Calculated properties

* the reaction cyclo[CCCH2CHCHCCHCH]* + O* → cyclo[CCCHCHCCHCHCH]* + OH* on Rh(111): rev-vdW-DF2 (remark: this method missed its lab check) activation energy E<sub>a</sub> (reference: reactants adsorbed separately) 1.25 eV
* step NH<sub>3</sub>* + O* → NH<sub>2</sub>* + OH* on the Si-terminated (112) facet of the tetragonal phase of MoSi<sub>2</sub>: RPBE//rev-vdW-DF2 (remark: the surface itself rearranges; the barrier may be too low, as DFT didn't follow the whole path; a lower minimum lies just before the saddle) activation energy E<sub>a</sub> (reference: reactants adsorbed separately) 0.27 eV
* the reaction C6H6* + O* → cyclo[CCHCHCHCHCH]* + OH* on Mo(321): r²SCAN+rVV10//rev-vdW-DF2 (remark: the same calculation in rev-vdW-DF2 missed its lab check) activation energy E<sub>a</sub> (reference: reactants adsorbed separately) 1.47 eV
* hfac* + H<sub>2</sub>O<sub>2</sub>* → Hhfac* + OOH* on Ir(111), Hhfac: hexafluoroacetylacetone (enol), hfac: hexafluoroacetylacetonate: RPBE//rev-vdW-DF2 (remark: a lower minimum lies just before the saddle; the top lies below the separated reactants or products) activation energy E<sub>a</sub> (reference: reactants adsorbed separately) -0.17 eV
* CH<sub>3</sub>CH<sub>2</sub>OH* + Cl* → CH<sub>3</sub>CH<sub>2</sub>O* + HCl* on W(110): rev-vdW-DF2 (remark: this method missed its lab check; a lower path, on which other bonds change too, may exist) activation energy E<sub>a</sub> (reference: reactants adsorbed separately) 1.36 eV
* CH<sub>3</sub>C(O)NCH* + O* → CH<sub>3</sub>C(O)NC* + OH* on Ru(10-15): optB88-vdW//rev-vdW-DF2 (remark: the same calculation in rev-vdW-DF2 missed its lab check) activation energy E<sub>a</sub> (reference: reactants adsorbed separately) 1.42 eV
* reaction H2O* + O* → 2 OH* on Al-terminated γ-TiAl(110): rev-vdW-DF2 (remark: this method missed its lab check; the top lies below the separated reactants or products) activation energy E<sub>a</sub> (reference: reactants adsorbed separately) -0.07 eV
* reaction AlH<sub>3</sub>I* + TaI<sub>4</sub>* → TaHI<sub>4</sub>* + AlH<sub>2</sub>I* on the Al-terminated Al<sub>3</sub>Ta(110) surface: r²SCAN+rVV10//rev-vdW-DF2 (remark: the same calculation in rev-vdW-DF2 missed its lab check) activation energy E<sub>a</sub> (reference: reactants adsorbed separately) 0.92 eV
* the reaction WF6* + H* → WF5* + HF* on Si-terminated tetragonal WSi2(112): RPBE//rev-vdW-DF2 (remark: only an estimate, as no saddle converged; further bonds break past the saddle) activation energy E<sub>a</sub> (reference: reactants adsorbed separately) 1.90 eV
* reaction SiH<sub>4</sub>* + F* → SiH<sub>3</sub>* + HF* on Si-terminated Mo<sub>3</sub>Si(110): rev-vdW-DF2 (remark: this method missed its lab check) activation energy E<sub>a</sub> (reference: reactants adsorbed separately) 1.66 eV